Calculated properties

LAK on r2SCAN geometries predicts that an H atom (neighbours Ga at 1.60 Å (which has 3 O), Ga at 2.02 Å (3 O); nearest O at 2.60 and 2.70 Å) at an O vacancy holding one H (charge 0; as H on metal; the missing O was bonded to 2 Ga and 2 Zn; nearest metals Ga at 1.7 Å, Ga at 1.9 Å, Zn at 2.2 Å, Zn at 2.4 Å and Zn at 3.5 Å) in amorphous Ga-Zn oxide (Ga:Zn = 1:1) (remark: not checked against measurements; a learned potential made the glass; this form is never the stable one in HSE06) has an isotropic ¹H hyperfine coupling of 66.7 MHz, a principal ¹H hyperfine value (smallest in size) of 60.0 MHz, a principal ¹H hyperfine value (middle in size) of 61.6 MHz and a principal ¹H hyperfine value (largest in size) of 78.4 MHz.
r²SCAN gives an H atom (neighbours In at 1.77 Å (which has 4 O), In at 1.91 Å (5 O); nearest O at 2.34 and 2.67 Å) at an O vacancy with one H 3.4 Å away (charge 0; as H on metal; the missing O was bonded to 3 In and 1 Ga; the metals nearest to the vacant site are In at 1.6 Å, Ga at 2.2 Å, In at 2.3 Å, In at 3.3 Å and Ga at 3.6 Å) in amorphous In-Ga oxide (In:Ga = 1:1) (remark: not checked against measurements; a learned potential made the glass; this form is never the stable one in HSE06) an isotropic ¹H hyperfine coupling of 14.6 MHz, a principal ¹H hyperfine value (smallest in size) of 13.1 MHz, a principal ¹H hyperfine value (middle in size) of 13.7 MHz and a principal ¹H hyperfine value (largest in size) of 16.9 MHz.
LAK on r2SCAN geometries gives an H atom (neighbours Zn at 1.61 Å (which has 3 O), Zn at 1.66 Å (2 O); nearest O at 2.56 and 2.63 Å) at an O vacancy holding one H (charge 0; as H on metal; the missing O was bonded to 1 In and 3 Zn; nearest metals Zn at 1.6 Å, In at 2.1 Å, Zn at 2.1 Å, Zn at 2.1 Å and Zn at 3.1 Å) in amorphous oxide of In and Zn in the atomic ratio 1:3 (remark: not checked against measurements; a learned potential made the glass; it may ionize in a larger cell; this form is never the stable one in HSE06) an isotropic ¹H hyperfine coupling of 155 MHz, a principal ¹H hyperfine value (smallest in size) of 152 MHz, a principal ¹H hyperfine value (middle in size) of 154 MHz and a principal ¹H hyperfine value (largest in size) of 158 MHz.
r²SCAN predicts that an H atom (neighbours Zn at 1.69 Å (which has 4 O), In at 1.94 Å (5 O); nearest O at 2.39 and 2.48 Å) at an O vacancy with one H 3.0 Å away (charge 0; as H on metal; the missing O was bonded to 1 In, 1 Ga and 1 Zn; the metals nearest to the vacant site are Zn at 1.7 Å, In at 2.1 Å, Ga at 2.5 Å, Zn at 3.2 Å and Zn at 3.5 Å) in InGaZnO4 quenched into the amorphous state at 270 K ps⁻¹ (remark: not checked against measurements; a learned potential made the glass; this form is never the stable one in HSE06) has an isotropic ¹H hyperfine coupling of 10.5 MHz, a principal ¹H hyperfine value (smallest in size) of 9.6 MHz, a principal ¹H hyperfine value (middle in size) of 9.7 MHz and a principal ¹H hyperfine value (largest in size) of 12.2 MHz.
LAK on r2SCAN geometries predicts that an H atom (neighbours Ga at 1.79 Å (which has 3 O), In at 1.92 Å (4 O); nearest O at 2.75 and 2.82 Å) at an O vacancy holding one H (charge 0; as H on metal; the missing O was bonded to 1 In, 1 Ga and 1 Zn; nearest metals In at 2.0 Å, Zn at 2.2 Å, Ga at 2.4 Å, Zn at 3.1 Å and Zn at 3.2 Å) in non-crystalline In–Ga–Zn oxide with [In]:[Ga]:[Zn] = 1:1:2 (remark: not checked against measurements; a learned potential made the glass; it may ionize in a larger cell; this form is never the stable one in HSE06) has an isotropic ¹H hyperfine coupling of 0.9 MHz, a principal ¹H hyperfine value (smallest in size) of -8.0 MHz, a principal ¹H hyperfine value (middle in size) of -9.3 MHz and a principal ¹H hyperfine value (largest in size) of 19.9 MHz.